First-principles data

When a (101) film of PdZn (about 9 Å thick, with Au for the outermost Zn) is calculated with DFT-LDA, the mean density of states in a window of roughly ±0.2 eV centred on EF is 0.284 states/eV per atom.

When MoSi3C4 (11-20) (P3m1) (4.6 Å thick) is calculated with r2SCAN+rVV10, the mean density of states in a window of roughly ±0.2 eV centred on EF is 0.257 states/eV per atom.

When a (0001) film of NbSi2 (about 9 Å thick) is calculated with GGA-PBE, the mean density of states in a window of roughly ±0.2 eV centred on EF is 0.766 states/eV per atom.

When HfTiN (1 0 0) (Cmmm) (13.9 Å thick) is calculated with DFT-LDA, the mean density of states in a window of roughly ±0.2 eV centred on EF is 0.597 states/eV per atom.

We ran RPBE on Fe2Pt3Ni (0 0 1) (P2/m) (19.8 Å thick) and found that its mean density of states in a window of roughly ±0.2 eV centred on EF is 1.003 states/eV per atom, its spin polarization near the Fermi level is -59.01 % and its largest single-site spin moment (m_max) is 3.112 μB.

We ran GGA-PBE on a (001) surface slab of RhCo (film thickness ca. 8 Å, Miller–Bravais indices {10-11} in the hexagonal parent, Ru substitution at the outermost Co positions) and found that its mean density of states in a window of roughly ±0.2 eV centred on EF is 1.546 states/eV per atom, its spin polarization near the Fermi level is -0.03 % and its largest single-site spin moment (m_max) is 1.384 μB.

When HfNi2Si2 (1 0 0) (I4/mmm) (3.7 Å thick) is calculated with GGA-PBEsol, the mean density of states in a window of roughly ±0.2 eV centred on EF is 0.620 states/eV per atom.

We ran DFT-LDA on Ir3Rh (1 0 0) (I4/mmm) (3.8 Å thick) and found that its mean density of states in a window of roughly ±0.2 eV centred on EF is 2.005 states/eV per atom.

We ran GGA-PBEsol on hexagonal LuSi2 (11-20) (10.2 Å thick) and found that its mean density of states in a window of roughly ±0.2 eV centred on EF is 0.336 states/eV per atom.

When a (110) surface slab of ZrS (thickness ≈ 8 Å) is calculated with PW91, the mean density of states in a window of roughly ±0.2 eV centred on EF is 0.562 states/eV per atom.

We ran GGA-PBEsol on InSb (1 0 0) (Imm2) (8.4 Å thick) (remark: doubtful) and found that its mean density of states in a window of roughly ±0.2 eV centred on EF is 0.498 states/eV per atom.

When HfTaSi (1 1 0) (Fmmm) (4.5 Å thick) is calculated with GGA-PBE, the mean density of states in a window of roughly ±0.2 eV centred on EF is 0.752 states/eV per atom.

We ran DFT-LDA on RuCoAl2 (P21) and found that its mean density of states in a window of roughly ±0.2 eV centred on EF is 0.788 states/eV per atom.

We ran DFT-LDA on NiCu3 (R-3m) and found that its mean density of states in a window of roughly ±0.2 eV centred on EF is 0.496 states/eV per atom and its mean carrier speed at the Fermi energy is 5.624 10⁵ m/s.

We ran DFT-LDA on Ba2N (11-20) (R-3m) (5.9 Å thick) and found that its mean density of states in a window of roughly ±0.2 eV centred on EF is 0.521 states/eV per atom.

We ran GGA-PBE on ordered Hf0.5Zr0.5Si (Pmc21) and found that its mean density of states in a window of roughly ±0.2 eV centred on EF is 0.235 states/eV per atom.

When an atomically thin sheet of ZrSeTe (P3m1) (3-layer) is calculated with GGA-PBEsol, the mean density of states in a window of roughly ±0.2 eV centred on EF is 0.258 states/eV per atom.

We ran PBE+D3(BJ) on a sheet of NbMoS4 (C2/m) (2 layers) and found that its mean density of states in a window of roughly ±0.2 eV centred on EF is 0.487 states/eV per atom.

We ran GGA-PBE on PtIr (11-20) (R-3m) (8.2 Å thick) and found that its mean density of states in a window of roughly ±0.2 eV centred on EF is 1.405 states/eV per atom.

We ran DFT-LDA on C49 TiSi2 (0 0 1) (Cmcm) (3.6 Å thick) and found that its mean density of states in a window of roughly ±0.2 eV centred on EF is 0.696 states/eV per atom.

We ran optB88-vdW on θ-Al2Cu (1 0 1) (I4/mcm) (3.7 Å thick) and found that its mean density of states in a window of roughly ±0.2 eV centred on EF is 0.503 states/eV per atom.

We ran GGA-PBE on Heusler LuCu2In (1 1 0) (Fm-3m) (4.6 Å thick) and found that its mean density of states in a window of roughly ±0.2 eV centred on EF is 0.594 states/eV per atom.

We ran RPBE on the (100) surface of TaNbAsP (Imm2) (6.7 Å film) and found that its mean density of states in a window of roughly ±0.2 eV centred on EF is 0.647 states/eV per atom.

When a (110) surface slab of NiPt (film thickness ~8 Å, {100}-oriented with respect to the parent cubic axes, Sn in place of the outermost Pt) is calculated with GGA-PBEsol, the mean density of states in a window of roughly ±0.2 eV centred on EF is 1.094 states/eV per atom.